According to LAK on r²SCAN geometries, an O atom (bonded to 1 In and 2 Ga; 3.65 Å from the defect) at an O vacancy (charge +2; the missing O was bonded to 2 In and 1 Ga; nearest metals Ga at 2.0 Å, In at 2.1 Å, In at 2.5 Å, In at 3.0 Å and In at 3.2 Å) in amorphous In-Ga-O with In:Ga = 1:2 (remark: such values missed their lab check; a learned potential made the glass) has a C_Q(¹⁷O) of 6.52 MHz.

According to PBEsol on r²SCAN geometries, an extra V atom in amorphous Ta2N (relaxed from the largest voids, mean over sites) (remark: not checked against measurements; a learned potential made the glass; the glass settled further at some sites) has a solution energy referenced to bulk V of -0.55 eV.

According to HSE06, a Cd-on-Zr substitution in monoclinic ZrO2 in P2_1/c, #14 (charge -1, spin 1/2, about C1 symmetry, nucleus: O with 3 Zr at 2.14 to 2.24 Å and 1 Cd at 2.34 Å, 2.68 Å from the atom with the most spin) (remark: this charge is never the stable one) has an isotropic hyperfine parameter a for ¹⁷O of -4.80 MHz, an anisotropic ¹⁷O hyperfine coupling constant b (A∥ = a + 2b) of -5.53 MHz, an e²qQ/h for ¹⁷O of -0.85 MHz, an EFG asymmetry (Vxx − Vyy)/Vzz of 0.39, a spin density integrated over the atom's Voronoi cell of 0.030 electrons and a local s-channel spin population (PAW-sphere projection) of 0.001 electrons.

According to PBEsol on rescaled r²SCAN geometries, brittle cleavage along a (100) sheet of Al solutes occupying Cu lattice sites in Cu in Fm-3m, #225 (3.92 Al atoms/nm² (1 per 4 primitive surface cells), charge-neutral supercell, cleaved between atomic layers 1.79 Å apart) (remark: not checked against measurements) has an ideal work of separation to form two relaxed surfaces of 3.57 J/m2.

At the ωB97X-D3(BJ) level, the gas-phase abstraction Rh(acac)(cod) + CH3 → Rh(CH3C(O)CHC(CH2)O)(cod) + CH4 (acac: acetylacetonate, cod: 1,5-cyclooctadiene) shows a length of the reacting C–H bond in the first reactant of 1.10 Å, a first-reactant Mayer bond order for the C–H bond that undergoes reaction of 0.96, a Hirshfeld charge q_Rh in reactant 1 of 0.34 e and a Hirshfeld atomic charge of the carbon at the reaction centre in the first reactant of -0.12 e.

At the PW6B95-D3(BJ) on a saddle from the learned potential OrbMol-v2 level, the gas-phase abstraction Si(CH3)3(N(CH3)2) + F → Si(CH3)3(N(CH2)(CH3)) + HF (remark: not checked against measurements; DFT didn't confirm this saddle) shows a relative electronic energy of the doublet TS (separated reactants = 0) of -19.9 kJ mol⁻¹.

According to PBE0-D3(BJ)//ωB97X-D3(BJ), the Al(C2H5)3···F pre-reaction complex for gas-phase abstraction leading to Al(C2H4)(C2H5)2 + HF (multiplicity: doublet) (remark: not checked against measurements) has a H_rel (298 K, separated reactants as zero) of -386.6 kJ mol⁻¹.

At the RPBE ΔSCF on r²SCAN+rVV10 geometries level, a C atom (in C8H21N2Si; bonded to N and 3 C; one of 2 alike) of reacted SiH2(NHtBu)2 (split into C8H21N2Si (on O) and H (on Mo)) on 0.5 ML O(3-fold hollow)/Mo(110)-(2×1) (0.55 nm⁻² coverage) (remark: not checked against measurements; other products may be lower) shows a core-level C 1s binding-energy shift (relative to C bonded to N and 3 C in gaseous SiH2(NHtBu)2, after adding the adsorbate-free surface's work function) of -0.03 eV.